First-principles data

- LaOBiS2, nanosheet: HSE06@PBE ionisation energy 5.5 eV
- SnTi2Pb3O9 (space group #8): MACE-MPA-0 (machine-learned potential) cell volume per atom 15 Å3/atom
- RuV3 (space group #225): PBEsol (remark: without LO-TO splitting) top zone-centre optical mode 303 1/cm
- TaSiC2 (space group #186): PBE D(E) averaged from about 0.4 eV below to about 0.4 eV above E_F 0.349 states/eV per atom